First-principles data

HSE06 predicts that InGa4P2Sb3 (Imm2, no. 44) (remark: doubtful: it includes the strain energy of another functional's geometry) has an excess enthalpy over a mechanical mixture of Imm2 In5P2Sb3 and Imm2 Ga5P2Sb3 of 14.24 meV/atom.
PBEsol gives the tantalum niobium boride TaNbB2 (Amm2, no. 38) (remark: without LO-TO splitting) a highest Γ-point phonon frequency of 617 cm^-1.
PBE gives PbSiGe2 (Cm) (remark: doubtful: differences from other cells or methods may come from unequal k-meshes, smearings or other settings) a G_VRH of 29.58 GPa, a Young's modulus E in the Hill approximation of 73.87 GPa, a Poisson's ratio (Voigt–Reuss–Hill average) of 0.249, a polycrystalline longitudinal sound velocity of 3.890 km s⁻¹, a transverse sound velocity vt of the polycrystalline aggregate of 2.249 km s⁻¹ and an elastic-constant Debye temperature TD of 247.7 K.
PBE predicts that a thin (110)-oriented layer of beryllium iron nickel silicide BeFeNiSi (around 8 angstroms thick, outermost beryllium swapped out for zinc) has a workfunction of 4.40 eV.